First-principles data

TiTaMoAl (#99), niobium substituting for tantalum (Nb_Ta), site fraction 1/8 | DFT (r2SCAN) | near-Fermi-level density of states (DOS, window half-width ≈ 0.4 eV): 0.522 states/eV per atom
TaVW4 (P4/mmm), neutral Ta-on-W antisite (next to 4 Ta, 1 V and 9 W), 24-atom cell | AM05 | near-Fermi-level density of states (DOS, window half-width ≈ 0.4 eV): 0.555 states/eV per atom
V2CS2 (R-3m), Se substituting for S, 1 in 14 | HSE06+D3(BJ) | near-Fermi-level density of states (DOS, window half-width ≈ 0.4 eV): 0.259 states/eV per atom
Sc4Ir2In (#166), neutral vacant scandium site (Va_Sc) (10-fold site), 49-atom simulation cell | r2SCAN+SOC | near-Fermi-level density of states (DOS, window half-width ≈ 0.4 eV): 0.591 states/eV per atom
ScTi7In2C4P2 (#156), middle dopant–dopant configuration | r2SCAN+SOC | near-Fermi-level density of states (DOS, window half-width ≈ 0.4 eV): 0.467 states/eV per atom
Zr3AlN (#63), lead substituting for zirconium (Pb_Zr) (14-fold site), 16.7% Pb-doped | SG4 | near-Fermi-level density of states (DOS, window half-width ≈ 0.4 eV): 0.604 states/eV per atom
1T-NbS2 (P-3m1) | r2SCAN+D3(BJ)-ATM | near-Fermi-level density of states (DOS, window half-width ≈ 0.4 eV): 0.522 states/eV per atom
Mo3Ru2Ni (P-6m2), neutral Mo vacancy (next to 6 Mo, 3 Ni and 3 Ru), 54-atom cell | HISS | near-Fermi-level density of states (DOS, window half-width ≈ 0.4 eV): 0.621 states/eV per atom
antiperovskite PdCu3N, carbon substituting for nitrogen (C_N), site fraction 1/8 | DFT-PBEsol | near-Fermi-level density of states (DOS, window half-width ≈ 0.4 eV): 0.146 states/eV per atom
Fe4NiIn2 (C2/m) | DFT-PBEsol | near-Fermi-level density of states (DOS, window half-width ≈ 0.4 eV): 0.620 states/eV per atom | DOS spin polarization near EF: -14.36 % | maximum local spin moment: 2.410 μ_B
Rh5GaS8 (#119), neutral interstitial oxygen (O_i), 28-atom simulation cell | DFT-PBEsol | near-Fermi-level density of states (DOS, window half-width ≈ 0.4 eV): 0.480 states/eV per atom
WMoIrAg (#25), neutral molybdenum-on-tungsten antisite defect (Mo_W) (next to 6 Ag, 2 Ir and 4 W), 32-atom simulation cell | hybrid DFT (HSE06) | near-Fermi-level density of states (DOS, window half-width ≈ 0.4 eV): 0.586 states/eV per atom
La5Ge2Te (#69), aluminum substituting for germanium (Al_Ge) (site 2 of 2), site fraction 1/8 | hybrid DFT (HSE06) | near-Fermi-level density of states (DOS, window half-width ≈ 0.4 eV): 0.911 states/eV per atom
Ti2IrAl8 (#123) | DFT-PBEsol | near-Fermi-level density of states (DOS, window half-width ≈ 0.4 eV): 0.474 states/eV per atom
PuH3 (P63/mmc), Hf substituting for Pu, 1 in 6 | BLYP (remark: not the ground state) | near-Fermi-level density of states (DOS, window half-width ≈ 0.4 eV): 0.902 states/eV per atom | DOS spin polarization near EF: 91.61 % | net μ_spin per cell: 25.35 μ_B | maximum local spin moment: 5.013 μ_B
IrCo11 (P-6m2), Rh substituting for Co (site 3 of 6), 9.09% Rh | AM05 | near-Fermi-level density of states (DOS, window half-width ≈ 0.4 eV): 1.124 states/eV per atom | DOS spin polarization near EF: -26.97 % | net μ_spin per cell: 16.7 μ_B | maximum local spin moment: 1.705 μ_B
La2Ni3AuAs4 (#115), neutral interstitial hydrogen (H_i), 30-atom simulation cell | AM05 | near-Fermi-level density of states (DOS, window half-width ≈ 0.4 eV): 0.434 states/eV per atom
Cu2HgSnS2Te2 (#5), neutral vacant mercury site (Va_Hg), 32-atom simulation cell | DFT (r2SCAN) | near-Fermi-level density of states (DOS, window half-width ≈ 0.4 eV): 0.407 states/eV per atom
ZnSn2 (Fm-3m) | DFT (LDA) (remark: doubtful) | near-Fermi-level density of states (DOS, window half-width ≈ 0.4 eV): 0.318 states/eV per atom
HfWAs2 (#26) | DFT (r2SCAN) | near-Fermi-level density of states (DOS, window half-width ≈ 0.4 eV): 0.356 states/eV per atom
LaYIn6 (#123), strontium substituting for lanthanum (Sr_La), site fraction 1/4 | r2SCAN+SOC | near-Fermi-level density of states (DOS, window half-width ≈ 0.4 eV): 0.439 states/eV per atom
NbFeP (#62) | DFT-PBEsol | near-Fermi-level density of states (DOS, window half-width ≈ 0.4 eV): 0.500 states/eV per atom | arithmetic mean of the Voigt and Reuss shear moduli: 151.6 GPa | VRH Young's modulus: 383.3 GPa | νH: 0.265 | speed of sound (longitudinal, polycrystalline): 7.686 km s⁻¹ | polycrystalline transverse sound velocity: 4.348 km s⁻¹
Zr6FeAl2 (#189), neutral vacant aluminum site (Va_Al), 27-atom simulation cell | revTPSS | near-Fermi-level density of states (DOS, window half-width ≈ 0.4 eV): 1.163 states/eV per atom
SnGe4Si (#1) | DFT (r2SCAN) | near-Fermi-level density of states (DOS, window half-width ≈ 0.4 eV): 0.033 states/eV per atom
Ta2W3Mo2 (#12), scandium substituting for tantalum (Sc_Ta), 12.5% Sc-doped | hybrid DFT (HSE06) | near-Fermi-level density of states (DOS, window half-width ≈ 0.4 eV): 0.403 states/eV per atom
Y4AuGaO (#11), neutral vacant gold site (Va_Au), 28-atom simulation cell | DFT (r2SCAN) | near-Fermi-level density of states (DOS, window half-width ≈ 0.4 eV): 0.476 states/eV per atom
SrCaAg3 (#63), cadmium substituting for calcium (Cd_Ca), site fraction 1/6 | DFT (r2SCAN) | near-Fermi-level density of states (DOS, window half-width ≈ 0.4 eV): 0.421 states/eV per atom
CoAl5 (P-3m1), Ge substituting for Al (site 2 of 3), 1 in 20 | DFT (r2SCAN) | near-Fermi-level density of states (DOS, window half-width ≈ 0.4 eV): 0.444 states/eV per atom | DOS spin polarization near EF: -19.76 % | net μ_spin per cell: 2.996 μ_B | maximum local spin moment: 0.995 μ_B
In6GaBi (#123), cadmium substituting for indium (Cd_In) (next to 4 Ga and 8 In), site fraction 1/24 | hybrid DFT (HSE06) | near-Fermi-level density of states (DOS, window half-width ≈ 0.4 eV): 0.386 states/eV per atom
Hf2ZrNbS8 (#156), nitrogen substituting for sulfur (N_S) (site 1 of 8), site fraction 1/24 | vdW-DF2 | near-Fermi-level density of states (DOS, window half-width ≈ 0.4 eV): 0.312 states/eV per atom
AuGa (#62), aluminum substituting for gallium (Al_Ga), site fraction 1/16 | GAM | near-Fermi-level density of states (DOS, window half-width ≈ 0.4 eV): 0.273 states/eV per atom
BaPt2 (#227) | r2SCAN+rVV10 | near-Fermi-level density of states (DOS, window half-width ≈ 0.4 eV): 0.436 states/eV per atom